We ran ωB97M-V//ωB97X-D3(BJ) on gaseous Co(SiCl3)(CO)3 (name: tricarbonyl(trichlorosilyl)cobalt) and found that its E(triplet) − E(singlet) is 0.16 eV.
We ran ωB97M-V//ωB97X-D3(BJ) on formation of the GeH2⁻ product ion from gas-phase GeH2(GeH3)⁻ by GeH3 loss (remark: not checked against measurements) and found that its 0 K dissociation energy is 2.88 eV.
We ran r2SCAN-D4//ωB97X-D3(BJ) on the removal of one bromine atom from an isolated RuO2Br molecule to leave RuO2 (remark: not checked against measurements) and found that its bond dissociation energy (BDE) at 0 K is 3.41 eV.
We ran transition-state theory on HSE06-D3(BJ)//r2SCAN+rVV10 on the reaction GaCl3(g) → GaCl2* + Cl* (dissociative adsorption) at the two atoms of one dimer (bare As and bare As) on clean GaAs(001)-β2(2×4) (topmost dimer, cell area 2.55 nm²) (remark: r2SCAN+rVV10 missed its lab check on barriers) and found that its log rate (base 10, s⁻¹ per free site) with the gas at 1 Torr as the initial state, at 550 °C is -3.2, its log rate (base 10, s⁻¹ per free site) with the gas at 1 Torr as the initial state, at 700 °C is -2.2, its log10 of the rate coefficient in s⁻¹ for crossing the barrier out of the adsorbed state at 400 °C is -6.2, its log10 of the rate coefficient in s⁻¹ for crossing the barrier out of the adsorbed state at 550 °C is -2.5 and its log10 of the rate coefficient in s⁻¹ for crossing the barrier out of the adsorbed state at 700 °C is 0.0.
When a Ga atom (bonded to 5 O and 1 H; to 6 O without the defect; 1.83 Å from the defect) at an O vacancy holding two H (charge 0; as two H on metals; the missing O was bonded to 4 Ga; nearest metals Ga at 1.6 Å, Ga at 2.1 Å, Ga at 2.3 Å, Ga at 2.3 Å and Ga at 3.2 Å) in amorphous ternary oxide containing indium and gallium in a mole ratio of 1 to 2 is calculated with DFT-r2SCAN (remark: such values missed their lab check; a learned potential made the glass), the ⁷¹Ga NMR quadrupolar coupling parameter C_Q is -11.7 MHz and the ηQ is 0.84.
When gaseous MnO3Cl (name: chlorotrioxomanganese) is calculated with ωB97M-V//ωB97X-D3(BJ) (remark: spin-contaminated), the Cl 3p character of the orbital vacated on vertical ionization is 76 %, the O 2p character of the orbital vacated on vertical ionization is 23 % and the rms radius of the orbital vacated by ionization without geometry relaxation is 1.6 Å.
When the etch step (*GeH)(*Si)2SiH + HF(g) → (*GeH)(*Si)SiHF + *SiH (HF breaking the Si-Si back bond) on (2×1) Si0.5Ge0.5(100) with one hydrogen atom chemisorbed on each atom of the surface dimers (initial coordination shell of Si: H at 1.49 Å, two Si at 2.35 and 2.36 Å, Ge at 2.46 Å, rupture of the 2.36 Å bond, supercell area 1.22 nm²) is calculated with transition-state theory on HSE06-D3(BJ)//r2SCAN+rVV10 (remark: r2SCAN+rVV10 missed its lab check on barriers; one random arrangement of the alloy), the log10 of the rate of passage through the TS in s⁻¹ per free site from the gas-phase reactant at 1 Torr and 25 °C is -21.8, the log10 of the rate of passage through the TS in s⁻¹ per free site from the gas-phase reactant at 1 Torr and 250 °C is -11.0, the log10 of the rate of passage through the TS in s⁻¹ per free site from the gas-phase reactant at 1 Torr and 600 °C is -5.1, the common logarithm of the rate coefficient in s⁻¹ for crossing the barrier from the adsorbed state at 25 °C is -15.8 and the common logarithm of the rate coefficient in s⁻¹ for crossing the barrier from the adsorbed state at 250 °C is -3.9.
We ran DFT-HSE06 on O at an interstitial site in amorphous In-Zn oxide (In:Zn = 1:3 at. ratio) (at a site where it rests at charge 0 as a peroxide ion, with O bonded to Zn at 2.00 Å, Zn at 2.08 Å, Zn at 2.22 Å, and O bonded to Zn at 2.04 Å, In at 2.13 Å, Zn at 2.13 Å, Fermi level at the conduction band minimum, against ½O2) (remark: a learned potential made the glass; not checked against measurements, and a related check on crystals missed; a single hole may be bound too weakly; one site in one model; a lower form of another sort isn't counted) and found that its formation energy in charge state -1 is 0.68 eV.
We ran DFT-r2SCAN on an O atom (bonded to 2 In and 2 Zn; 2.73 Å from the defect) at an O vacancy holding one H (charge +1; as H on metal; the missing O was bonded to 2 In and 2 Zn; nearest metals Zn at 1.7 Å, In at 2.5 Å, In at 2.7 Å, Zn at 2.8 Å and Ga at 3.1 Å) in amorphous In-Ga-Zn oxide (In:Ga:Zn = 5:1:3) (remark: such values missed their lab check; a learned potential made the glass; includes a lasting rearrangement of the glass) and found that its ¹⁷O quadrupole coupling constant (C_Q) is -1.66 MHz and its ηQ is 0.64.
When the gas-phase dissociative ionization e⁻ + GeCl2(NCMe) → GeCl(NCMe)⁺ + Cl + 2 e⁻ (NCMe: acetonitrile) is calculated with ωB97M-V//ωB97X-D3(BJ) (remark: not checked against measurements), the thermodynamic threshold (T = 0 K) is 10.03 eV.
When electron-impact ion-pair formation from gas-phase BFI giving BF⁺ and I⁻ is calculated with CCSD(T)//ωB97X-D3(BJ) (remark: not checked against measurements), the thermodynamic threshold (T = 0 K) is 9.28 eV.
We ran HISS on a S–H defect pair (S_Si–H_i) in Si (total spin moment of 0 μB in the +1 charge state and 1 μB in the 0 charge state) (remark: depends on the cell's size; such values missed their lab check) and found that its emission linewidth at 0 K for hole capture by the 0 charge state is 0.07 eV.
When an unsupported 0.45-nm-thick nanosheet with (100) faces, made of NiSi2 (Fm-3m) (3-atomic-layer slab with two Si-terminated surfaces) is calculated with PBEsol on rescaled r2SCAN geometries, the N(EF) is 0.461 states/(eV atom).
We ran LAK on r2SCAN geometries on GaAs (space group F-43m) doped with 3.4×10²⁰ cm⁻³ Sn occupying 1.56% of the Ga sublattice (regularly spaced neutral dopants, constrained to the pristine r2SCAN cell, no SO coupling) (remark: not checked against measurements) and found that its shift of the valence band maximum on doping, referenced to the host atomic cores is -0.022 eV, its band-unfolding weight of the VBM state is 100 %, its tin character of the valence band edge is 0.4 %, its EC(doped) − EC(undoped) with the host cores aligned is -0.057 eV, its fraction of spectral weight preserved at the conduction band edge is 91 % and its Sn character of the CBM is 3.7 %.
When the gas-phase dissociative electron attachment e⁻ + Hf(MeCp)Me → HfMe⁻ + MeCp is calculated with ωB97M-V//ωB97X-D3(BJ) (remark: not checked against measurements; spin-contaminated), the thermodynamic threshold (T = 0 K) is 4.33 eV.
When the gas-phase dissociative electron attachment e⁻ + SiF3 → SiF2 + F⁻ is calculated with CCSD(T)//ωB97X-D3(BJ) (remark: not checked against measurements), the thermodynamic threshold (T = 0 K) is 1.16 eV.